When rhombohedral PbSi4C5 in No. 160 is calculated with PET-OMat-S+D3(BJ) (machine-learned potential) (remark: without LO-TO splitting), the top zone-centre optical mode is 926 cm^-1. We ran GGA-PBEsol on tetragonal IrZrBa in No. 129 (remark: without LO-TO splitting) and found that its top zone-centre optical mode is 211 cm^-1. When hexagonal NbVC2 in No. 187 is calculated with r2SCAN meta-GGA (remark: without LO-TO splitting), the top zone-centre optical mode is 755 cm^-1. We ran PET-MAD-S 1.6 (machine-learned potential) on rhombohedral Sn2Pb3Se4Te in No. 160 ([0001], [1-100] shear strain component = +2.25%) (remark: without LO-TO splitting) and found that its top zone-centre optical mode is 164 cm^-1. When trigonal Au3CsTe2 in No. 164 is calculated with GGA-PBEsol (remark: without LO-TO splitting), the top zone-centre optical mode is 202 cm^-1. We ran r2SCAN meta-GGA on monoclinic AgCsAsCl6 in No. 5 (under uniaxial strain of -0.5% in the [001] direction) (remark: without LO-TO splitting) and found that its top zone-centre optical mode is 302 cm^-1. When trigonal ordered In0.5Ga0.25Al0.25P in No. 156 is calculated with PET-OMAD-S (machine-learned potential) (remark: without LO-TO splitting), the top zone-centre optical mode is 425 cm^-1. When tetragonal CdK2SiSe4 in No. 121 is calculated with PET-OMAD-S (machine-learned potential) (remark: without LO-TO splitting), the top zone-centre optical mode is 425 cm^-1.